Calculations on VMnH4 (space group P4/mmm) with r2SCAN yield a largest local moment of 3.23 μ_B, a saturation magnetisation μ_0M_s of 0.00 T, a magnitude of the spin polarisation P at the Fermi energy of 0.0 % and an E(lowest non-FM order) − E(FM) of -70 meV per magnetic atom.
Calculations on BaCuFeO3 (space group C2/c) with r2SCAN (remark: the magnetic order is undecided) yield a largest local moment of 2.47 μ_B, a saturation magnetisation μ_0M_s of 0.00 T and an E(lowest non-FM order) − E(FM) of -0.9 meV per magnetic atom.
With r2SCAN+U, we obtain for BaV(BO3)2 (space group R-3) a largest local moment of 0.84 μ_B, a saturation magnetisation μ_0M_s of 0.10 T and an E(lowest non-FM order) − E(FM) of 0.0 meV per magnetic atom.
Calculations on Ba3TaSe5 (space group P63/mcm) with r2SCAN yield a largest local moment of 0.71 μ_B, a saturation magnetisation μ_0M_s of 0.04 T, a magnitude of the spin polarisation P at the Fermi energy of 18 % and an E(lowest non-FM order) − E(FM) of 8 meV per magnetic atom.
With r2SCAN, we obtain for MnV2O5 (space group Cmcm) a largest local moment of 3.98 μ_B, a saturation magnetisation μ_0M_s of 0.00 T and an E(lowest non-FM order) − E(FM) of -15 meV per magnetic atom.
Calculations on KMnO2 (space group P21/m) with r2SCAN+U+rVV10 yield a largest local moment of 3.30 μ_B, a saturation magnetisation μ_0M_s of 0.00 T and an E(lowest non-FM order) − E(FM) of -54 meV per magnetic atom.
With PBE, we obtain for Cs2NbF6 (space group C2/m) a largest local moment of 0.46 μ_B, a saturation magnetisation μ_0M_s of 0.06 T and an E(lowest non-FM order) − E(FM) of 0.0 meV per magnetic atom.
With r2SCAN, we obtain for Ba2CuPdO4 (space group Pmma) a largest local moment of 0.57 μ_B, a saturation magnetisation μ_0M_s of 0.00 T and an E(lowest non-FM order) − E(FM) of -5.3 meV per magnetic atom.
Calculations on Co6PdPt (space group Pmma) with r2SCAN yield a largest local moment of 2.05 μ_B, a saturation magnetisation μ_0M_s of 1.46 T, a magnitude of the spin polarisation P at the Fermi energy of 41 % and an E(lowest non-FM order) − E(FM) of 96 meV per magnetic atom.
With r2SCAN, we obtain for Ba2RhN2 (space group I4/mmm) a largest local moment of 0.39 μ_B, a saturation magnetisation μ_0M_s of 0.10 T, a magnitude of the spin polarisation P at the Fermi energy of 100 % and an E(lowest non-FM order) − E(FM) of 17 meV per magnetic atom.
Calculations on LaNi2Pt3 (space group P6/mmm) with r2SCAN (remark: the magnetic order is undecided) yield a largest local moment of 0.39 μ_B, a saturation magnetisation μ_0M_s of 0.00 T, a magnitude of the spin polarisation P at the Fermi energy of 0.0 % and an E(lowest non-FM order) − E(FM) of -2 meV per magnetic atom.
With r2SCAN, we obtain for PtIrF8 (space group P-1) a largest local moment of 0.44 μ_B, a saturation magnetisation μ_0M_s of 0.00 T and an E(lowest non-FM order) − E(FM) of -1 meV per magnetic atom.
Calculations on MnMo2O6 (space group Pnnm) with r2SCAN+U yield a largest local moment of 4.04 μ_B, a saturation magnetisation μ_0M_s of 0.79 T and an E(lowest non-FM order) − E(FM) of 3 meV per magnetic atom.
Calculations on ZrFeH3 (space group Cmcm) with PBEsol (remark: the magnetic order is undecided) yield a largest local moment of 0.33 μ_B, a saturation magnetisation μ_0M_s of 0.00 T, a magnitude of the spin polarisation P at the Fermi energy of 0.0 % and an E(lowest non-FM order) − E(FM) of -1 meV per magnetic atom.
With r2SCAN+rVV10, we obtain for Gd2Y3P4 (space group P-3m1) (remark: the magnetic order is undecided) a largest local moment of 7.29 μ_B, a saturation magnetisation μ_0M_s of 0.00 T, a magnitude of the spin polarisation P at the Fermi energy of 0.0 % and an E(lowest non-FM order) − E(FM) of -1 meV per magnetic atom.
Calculations on Fe3Ni3Ge2 (space group P-4m2) with r2SCAN yield a largest local moment of 2.99 μ_B, a saturation magnetisation μ_0M_s of 1.14 T, a magnitude of the spin polarisation P at the Fermi energy of 31 % and an E(lowest non-FM order) − E(FM) of 16.9 meV per magnetic atom.
Calculations on Cr2AsO6 (space group P312) with r2SCAN (remark: the magnetic order is undecided) yield a largest local moment of 2.39 μ_B, a saturation magnetisation μ_0M_s of 0.69 T, a magnitude of the spin polarisation P at the Fermi energy of 100 % and an E(lowest non-FM order) − E(FM) of 1.8 meV per magnetic atom.
With r2SCAN, we obtain for CsAlVF6 (space group F-43m) a largest local moment of 2.37 μ_B, a saturation magnetisation μ_0M_s of 0.27 T and an E(lowest non-FM order) − E(FM) of 0.0 meV per magnetic atom.
Calculations on CdPd2F6 (space group P21212) with r2SCAN yield a largest local moment of 1.35 μ_B, a saturation magnetisation μ_0M_s of 0.00 T and an E(lowest non-FM order) − E(FM) of -116 meV per magnetic atom.
With r2SCAN, we obtain for trüstedtite (Ni3Se4) a largest local moment of 0.47 μ_B, a saturation magnetisation μ_0M_s of 0.04 T and a magnitude of the spin polarisation P at the Fermi energy of 57 %.
Calculations on NaBaCo2O4 (space group I-4) with r2SCAN+U yield a largest local moment of 2.80 μ_B, a saturation magnetisation μ_0M_s of 0.10 T and an E(lowest non-FM order) − E(FM) of -71 meV per magnetic atom.
Calculations on LiNbO3-type LiOsO3 (space group R3c) with PBE yield a largest local moment of 0.72 μ_B, a saturation magnetisation μ_0M_s of 0.00 T, a magnitude of the spin polarisation P at the Fermi energy of 0.0 % and an E(lowest non-FM order) − E(FM) of -41 meV per magnetic atom.
With r2SCAN, we obtain for NaCrO4 (space group Cmcm) a largest local moment of 0.45 μ_B, a saturation magnetisation μ_0M_s of 0.12 T and an E(lowest non-FM order) − E(FM) of 0.0 meV per magnetic atom.
With r2SCAN+U, we obtain for MgNi2(BO3)2 (space group Pnn2) a largest local moment of 1.72 μ_B, a saturation magnetisation μ_0M_s of 0.00 T and an E(lowest non-FM order) − E(FM) of -2 meV per magnetic atom.
With r2SCAN+rVV10, we obtain for Cu2IO6 (space group C2/c) a largest local moment of 0.64 μ_B, a saturation magnetisation μ_0M_s of 0.00 T and an E(lowest non-FM order) − E(FM) of -6.5 meV per magnetic atom.
Calculations on RbCrMo2O8 (space group P-3m1) with r2SCAN yield a largest local moment of 2.32 μ_B, a saturation magnetisation μ_0M_s of 0.00 T and an E(lowest non-FM order) − E(FM) of -5 meV per magnetic atom.
Calculations on CuCr2Te3Br (space group Ima2) with r2SCAN+rVV10 yield a largest local moment of 3.21 μ_B, a saturation magnetisation μ_0M_s of 0.41 T, a magnitude of the spin polarisation P at the Fermi energy of 38 % and an E(lowest non-FM order) − E(FM) of 17.7 meV per magnetic atom.
Calculations on Rb2TlPdCl5 (space group Cmmm) with r2SCAN yield a largest local moment of 0.82 μ_B, a saturation magnetisation μ_0M_s of 0.00 T and an E(lowest non-FM order) − E(FM) of -92 meV per magnetic atom.
With r2SCAN+U, we obtain for LiNiFe2O4 (space group P1) a largest local moment of 3.93 μ_B, a saturation magnetisation μ_0M_s of 1.09 T and an E(lowest non-FM order) − E(FM) of -72 meV per magnetic atom.
With r2SCAN+U, we obtain for CoO2 (space group Cmcm) a largest local moment of 2.76 μ_B and a saturation magnetisation μ_0M_s of 0.00 T.
With PBE, we obtain for Gd2CSe (space group R-3m) a largest local moment of 6.88 μ_B, a saturation magnetisation μ_0M_s of 0.00 T, a magnitude of the spin polarisation P at the Fermi energy of 0.0 % and an E(lowest non-FM order) − E(FM) of -3 meV per magnetic atom.
Calculations on MoReN2F4 (space group Imm2) with r2SCAN+U yield a largest local moment of 1.43 μ_B, a saturation magnetisation μ_0M_s of 0.00 T and an E(lowest non-FM order) − E(FM) of -74 meV per magnetic atom.